At the r2SCAN level, Ag3CaLi2 (P-3m1, trigonal) (remark: doubtful: the cell and its end members may not have kept one structure) shows an energy of mixing from LiAg and CaAg in the Pm-3m structure of 21 meV/atom.
At the PET-OMat-S (machine-learned potential) level, Ag3Ca2Li (P-3m1, trigonal) (remark: doubtful: the cell and its end members may not have kept one structure) shows an energy of mixing from LiAg and CaAg in the Pm-3m structure of 40.29 meV/atom.